First-principles data

GGA-PBE run on ordered Sn0.5Si0.5HfO4 (P-1) finished: energy of mixing from SnSi3O8 and SnHf3O8 in the C2/m structure = 61.80 meV/atom, hole mass (harmonic mean over directions) = 2.068 m_e